First-principles data

With mBEEF, we obtain for ScAuGa in P-6m2 an electronic DOS in a window of about ±0.4 eV centered on the Fermi energy of 0.462 states/eV per atom.
With BEEF-vdW, we obtain for Sn(Si) (site 2 of 3) in Fe6 Si6 Y1 in P6/mmm (1 of 18 replaced) an electronic DOS in a window of about ±0.4 eV centered on the Fermi energy of 0.829 states/eV per atom, a spin polarization near EF of -32.86 %, a net spin magnetic moment per cell of 25.44 μ_B and a maximum site-projected spin moment of 1.536 μ_B.
With DFT-HSE06, we obtain for CsCl-type PdCu (remark: doubtful: the average over energy may be far from the value at the Fermi level itself, and can even change the other way) an electronic DOS in a window of about ±0.4 eV centered on the Fermi energy of 0.327 states/eV per atom.
With MS-B86bl, we obtain for Hf substituting for Sc in MgScRhIn3 in Pmma (1 in 4) an electronic DOS in a window of about ±0.4 eV centered on the Fermi energy of 0.323 states/eV per atom.
Calculations on Sc(Hf) in Hf2 Nb1 Si8 Ti1 in C222 (1 of 8 replaced) with DFT-r2SCAN yield an electronic DOS in a window of about ±0.4 eV centered on the Fermi energy of 0.269 states/eV per atom.
Calculations on Ba1 Co1 Fe1 P2 in I-4m2 with vdW-DF yield an electronic DOS in a window of about ±0.4 eV centered on the Fermi energy of 0.575 states/eV per atom.
Calculations on Mo3 Ni1 in Pm-3n with DFT-r2SCAN yield an electronic DOS in a window of about ±0.4 eV centered on the Fermi energy of 1.054 states/eV per atom.
Calculations on Mo4 S10 Ta1 in Cm with rVV10 yield an electronic DOS in a window of about ±0.4 eV centered on the Fermi energy of 0.254 states/eV per atom.
With DFT (LDA), we obtain for Nb1 Si4 Ti2 V1 in Pmmm an electronic DOS in a window of about ±0.4 eV centered on the Fermi energy of 0.606 states/eV per atom.
With HISS, we obtain for a neutral Co vacancy in TaIrCo4 in F-43m (24-atom cell) (remark: doubtful: the run may have ended in a false, metastable or unconverged electronic or spin state) an electronic DOS in a window of about ±0.4 eV centered on the Fermi energy of 0.214 states/eV per atom, a spin polarization near EF of -43.73 % and a net spin magnetic moment per cell of 30.86 μ_B.
With DFT-r2SCAN, we obtain for Li4Ba3Bi4 in C2/m an electronic DOS in a window of about ±0.4 eV centered on the Fermi energy of 0.162 states/eV per atom.
Calculations on Al6 Co1 Ru5 in P4/mmm with HISS yield an electronic DOS in a window of about ±0.4 eV centered on the Fermi energy of 0.423 states/eV per atom.
Calculations on neutral N(i) in Al2 N2 Ta1 Ti3 in P3m1 (32-atom simulation cell) with rev-vdW-DF2 yield an electronic DOS in a window of about ±0.4 eV centered on the Fermi energy of 0.423 states/eV per atom.
With DFT-PBEsol, we obtain for La1 Pd1 Si1 in P63/mmc an electronic DOS in a window of about ±0.4 eV centered on the Fermi energy of 0.792 states/eV per atom.
With DFT-HSE06, we obtain for neutral Vac(Zr) (11-fold site) in As4 Ti4 Zr3 in Immm (33-atom simulation cell) an electronic DOS in a window of about ±0.4 eV centered on the Fermi energy of 0.479 states/eV per atom.
Calculations on neutral Vac(Cr) in Cr1 Fr1 N2 in Fd-3m (32-atom simulation cell) with DFT-PBEsol yield an electronic DOS in a window of about ±0.4 eV centered on the Fermi energy of 0.195 states/eV per atom.